Relaxed structures from a DFT study of Ti at the coincidence interface of Ir(111) with Ti(0001)

They can include metastable forms and reference structures, such as a clean host or a free molecule. Learned potentials proposed many of the starting structures, and made any amorphous part.

A slab (Ir96Ti53, net moment 10.1 μB), relaxed in r2SCAN with the first 29 atoms held:
149
Lattice="10.8748 0 0 -5.4374 9.4178 0 0 0 33.02" pbc="T T F"
Ti -0.003 6.283 13.247
Ti 9.043 0.296 13.292
Ti 1.164 1.442 13.292
Ti 4.13 2.063 13.284
Ti 7.022 2.554 13.284
Ti -1.007 3.311 13.296
Ti 2.098 4.223 13.311
Ti 5.151 4.813 13.284
Ti -2.836 5.494 13.311
Ti 3.072 6.899 13.296
Ti 6.096 7.692 13.292
Ti -2.074 8.638 13.296
Ti 0.731 9.131 13.311
Ir 4.12 0.722 15.404
Ir 6.867 0.849 15.409
Ir 2.732 3.05 15.409
Ir 5.435 3.143 15.382
Ir 0.083 3.153 15.443
Ir 8.189 3.216 15.404
Ir -1.328 5.503 15.405
Ir 1.335 5.525 15.405
Ir 3.995 5.492 15.404
Ir 6.705 5.531 15.409
Ir -2.756 7.773 15.443
Ir -0.016 7.82 15.405
Ir 2.665 7.922 15.443
Ir 1.378 0.697 15.53
Ir 9.582 0.853 15.53
Ir 5.344 7.88 15.53
Ti 8.749 2.167 4.667
Ti 0.707 2.851 6.422
Ti -1.289 4.944 6.428
Ti 2.542 8.799 6.43
Ti 10.786 0.06 6.457
Ti 2.832 0.729 6.532
Ti 5.959 1.494 6.457
Ti 3.804 3.617 6.497
Ti 6.77 4.258 6.471
Ti 1.642 5.765 6.47
Ti 4.613 6.571 6.505
Ti -3.285 7.189 6.502
Ti -0.396 8.05 6.504
Ti 8.765 2.134 6.993
Ti 4.17 1.884 8.641
Ti 2.093 4.049 8.603
Ti 5.036 4.88 8.639
Ti -2.905 5.486 8.649
Ti -0.048 6.301 8.604
Ti 2.87 6.982 8.609
Ti 5.938 7.756 8.645
Ti 0.916 9.227 8.645
Ti 1.134 1.242 8.671
Ti -2.087 8.462 8.668
Ti 9.257 0.24 8.834
Ti 6.925 2.708 8.844
Ti -0.715 3.497 8.808
Ti 2.868 0.759 11.034
Ti 8.793 2.117 10.962
Ti 0.893 2.971 11.023
Ti 3.786 3.678 11.03
Ti -1.243 5.086 11.013
Ti 1.681 5.799 10.978
Ti 4.617 6.59 11.018
Ti -3.287 7.195 11.009
Ti -0.445 7.979 10.989
Ti 2.4 8.625 11.027
Ti 5.769 1.387 11.059
Ti 6.719 4.387 11.061
Ti -5.387 9.405 11.085
Ir 5.451 0.017 17.704
Ir 8.162 0.047 17.728
Ir 1.389 2.33 17.727
Ir 4.093 2.348 17.708
Ir -1.351 2.399 17.729
Ir 6.795 2.379 17.708
Ir 0.018 4.712 17.701
Ir 2.72 4.694 17.704
Ir 5.416 4.704 17.707
Ir 8.134 4.721 17.704
Ir -1.373 7.05 17.701
Ir 1.347 7.086 17.701
Ir 4.035 7.059 17.729
Ir 6.753 7.054 17.727
Ir -2.693 9.392 17.729
Ir -0.002 0.005 17.76
Ir 0.003 1.578 19.936
Ir 2.73 1.56 19.927
Ir 5.445 1.572 19.92
Ir 8.161 1.591 19.927
Ir -1.359 3.944 19.923
Ir 1.358 3.922 19.924
Ir 4.071 3.921 19.92
Ir 6.792 3.937 19.92
Ir -2.726 6.287 19.924
Ir -0.002 6.283 19.921
Ir 2.703 6.276 19.923
Ir 5.418 6.28 19.927
Ir -4.077 8.632 19.936
Ir -1.348 8.628 19.923
Ir 1.364 8.64 19.924
Ir 4.071 8.639 19.936
Ir 4.079 0.789 22.147
Ir 6.796 0.789 22.148
Ir 2.717 3.143 22.148
Ir 5.435 3.143 22.142
Ir 8.153 3.146 22.147
Ir 4.075 5.495 22.147
Ir 6.795 5.498 22.148
Ir 1.361 0.788 22.152
Ir 9.512 0.791 22.152
Ir -0.002 3.147 22.151
Ir -1.36 5.498 22.151
Ir 1.357 5.498 22.151
Ir -2.717 7.85 22.151
Ir 5.435 7.85 22.152
Ir -0.001 7.852 22.151
Ir 2.714 7.85 22.151
Ir -0.002 0.005 24.358
Ir 2.719 0.003 24.358
Ir 5.438 0.004 24.359
Ir 8.154 0.005 24.359
Ir -1.361 2.361 24.358
Ir 1.359 2.358 24.359
Ir 4.078 2.358 24.357
Ir 6.795 2.36 24.357
Ir -2.722 4.715 24.359
Ir -0.002 4.714 24.361
Ir 2.716 4.711 24.359
Ir 5.434 4.712 24.357
Ir -4.08 7.067 24.359
Ir -1.36 7.067 24.361
Ir 1.357 7.066 24.361
Ir 4.075 7.066 24.358
Ir -0.001 1.574 26.53
Ir 2.718 1.573 26.529
Ir 5.439 1.574 26.529
Ir 8.156 1.574 26.529
Ir -1.362 3.929 26.531
Ir 1.357 3.927 26.531
Ir 4.077 3.926 26.529
Ir 6.795 3.93 26.529
Ir -2.72 6.286 26.532
Ir -0.001 6.283 26.532
Ir 2.719 6.28 26.531
Ir 5.436 6.283 26.529
Ir -4.079 8.637 26.529
Ir -1.359 8.639 26.531
Ir 1.361 8.636 26.532
Ir 4.077 8.637 26.53
